DFT results

C14H14Cl2N4Zn (P21) was studied in r²SCAN+rVV10, where its m_e* equals 5.30 m_0.
KYO2 (P63/mmc) was studied in DFT-r2SCAN, where its m_e* equals 0.78 m_0.
SnGeSe4 (P-42c) was studied in r²SCAN+rVV10, where its m_e* equals 0.20 m_0.
Ag2SnSe3 (Imm2) was studied in HSE06+SOC, where its m_e* equals 0.07 m_0.
antifluorite Li2Te was studied in DFT-r2SCAN, where its m_e* equals 0.36 m_0.
Within r²SCAN+rVV10, CsLiTiSe3 (Cmcm) is found to have a m_e* of 0.77 m_0.
Cu2IBr (I-42d) was studied in r²SCAN+rVV10, where its m_e* equals 0.20 m_0.
Na3Ni(AsO4)(CO3) (P21/m) was studied in r²SCAN+U, where its m_e* equals 2.80 m_0.
Within DFT-r2SCAN, BiCuO2 (C2/m) is found to have a m_e* of 0.40 m_0.
Within r²SCAN+rVV10, H2SeBr6 (C2/c) is found to have a m_e* of 4.60 m_0.
Rb2CoPt2Se4 (C2/m) was studied in r²SCAN+rVV10, where its m_e* equals 1.50 m_0.
Within r²SCAN+rVV10, Li2PuSnBr8 (P-1) is found to have a m_e* of 25.00 m_0.